Relaxed structures from a DFT study of one Si atom on free-standing graphene with a six-atom hole (one ring)

They can include metastable forms, forms that only their symmetry keeps from distorting, and reference structures, such as a clean host or a free molecule. Many lattices were held, and may come from another functional. Learned potentials proposed many of the starting structures, and made any amorphous part.

A sheet (66 C and 1 Si atoms, net moment 2 μB), relaxed in r2SCAN+rVV10:
67
Lattice="14.7365 0 0 -7.3683 12.7622 0 0 0 14" pbc="T T F"
C 6.176 0.707 6.843
C 8.613 0.712 6.82
C 11.066 0.72 6.798
C 7.392 1.42 6.833
C 9.834 1.431 6.811
C 12.212 1.472 6.791
C 7.383 2.845 6.839
C 9.832 2.846 6.82
C 12.279 2.843 6.802
C -0.003 2.916 6.81
C 6.156 3.55 6.85
C -1.221 3.552 6.814
C 8.602 3.557 6.835
C 11.051 3.559 6.817
C -1.22 4.975 6.835
C 8.603 4.974 6.846
C 11.058 4.981 6.833
C -2.453 5.687 6.838
C 0.013 5.663 6.849
C 9.833 5.69 6.847
C -2.451 7.104 6.848
C 0.014 7.087 6.849
C -1.211 7.8 6.848
C 1.239 7.792 6.848
C 3.693 7.787 6.845
C -1.205 9.213 6.847
C 1.24 9.209 6.838
C 3.69 9.21 6.831
C 6.161 9.222 6.836
C 0.02 9.92 6.839
C 2.47 9.922 6.827
C 4.918 9.933 6.82
C 7.379 9.857 6.835
C 0.028 11.345 6.833
C 2.468 11.337 6.815
C 4.844 11.302 6.803
C -1.188 12.055 6.842
C 1.246 12.055 6.821
C 3.698 12.052 6.801
C 3.735 0.714 6.867
C 2.477 1.344 6.893
C 4.947 1.419 6.855
C 2.462 2.759 6.875
C 4.928 2.832 6.858
C 1.232 3.51 6.852
C 3.685 3.508 6.865
C 1.237 4.945 6.859
C 3.688 4.94 6.86
C 6.154 4.964 6.853
C 2.467 5.656 6.862
C 4.914 5.66 6.855
C 7.378 5.678 6.853
C 2.468 7.075 6.852
C 4.918 7.079 6.85
C 7.382 7.103 6.857
C 9.837 7.107 6.86
C -3.676 7.82 6.856
C 6.151 7.795 6.85
C 8.607 7.817 6.866
C -3.674 9.248 6.864
C 8.607 9.249 6.866
C -2.433 9.928 6.856
C -4.894 9.993 6.881
C -2.413 11.341 6.854
C -4.874 11.403 6.9
C -3.625 12.042 6.869
Si -6.202 12.722 7.209

A sheet (66 C and 1 Si atoms), relaxed in r2SCAN+rVV10:
67
Lattice="14.7365 0 0 -7.3683 12.7622 0 0 0 14" pbc="T T F"
C 4.871 11.288 6.943
C 3.694 0.695 7.015
C 6.165 0.694 7.008
C 8.628 0.701 7.004
C 11.125 0.733 7.004
C 2.53 1.426 7.028
C 4.929 1.405 7.008
C 7.393 1.403 7.005
C 9.865 1.416 7.004
C 12.334 1.462 7.019
C -0.068 2.804 6.967
C 2.435 2.795 7
C 4.909 2.816 7
C 7.374 2.824 6.999
C 9.829 2.831 7.001
C 12.254 2.862 6.998
C 1.168 3.49 6.98
C 3.674 3.517 6.992
C 6.143 3.528 6.994
C 8.595 3.535 6.996
C -1.239 3.577 6.977
C 11.041 3.559 6.994
C 1.208 4.923 6.976
C 3.675 4.937 6.979
C 6.14 4.94 6.982
C -1.235 4.976 6.98
C 8.593 4.951 6.986
C 11.046 4.977 6.986
C 2.445 5.639 6.975
C 4.904 5.646 6.974
C 7.367 5.65 6.979
C -2.466 5.683 6.984
C 0 5.663 6.975
C 9.822 5.672 6.983
C -2.456 7.091 6.983
C 0.008 7.084 6.978
C 2.456 7.06 6.972
C 4.907 7.061 6.965
C 7.369 7.071 6.968
C 9.827 7.083 6.979
C -3.68 7.792 6.981
C -1.217 7.794 6.983
C 1.234 7.787 6.977
C 3.683 7.771 6.966
C 6.142 7.769 6.96
C 8.594 7.78 6.971
C -3.668 9.209 6.984
C -1.209 9.205 6.99
C 1.241 9.205 6.983
C 3.687 9.196 6.966
C 6.15 9.191 6.952
C 8.596 9.203 6.968
C 7.372 9.818 6.958
C -4.901 9.919 6.979
C -2.441 9.915 6.993
C 0.019 9.913 6.992
C 2.474 9.919 6.979
C 4.919 9.913 6.951
C -4.822 11.287 6.988
C -2.432 11.326 7.003
C 0.026 11.337 7.001
C 2.485 11.338 6.99
C -3.667 12.031 7.005
C -1.202 12.042 7.006
C 1.254 12.047 7.002
C 3.729 12.051 6.981
Si 14.174 0.95 7.057
